DFT results

At the r2SCAN level, the Au_Hf defect in monoclinic hafnium(IV) oxide (relaxed off-site Au, interstitial–vacancy-like configuration, defect charge -3) shows a d(Au–O) for the 7th closest O atom among the neighbours of Au and of its initial site of 3.50 Å and a radial force constant for the 7th shortest Au–O contact (counting O atoms neighbouring Au or its unrelaxed site) of -0.2 eV/Å².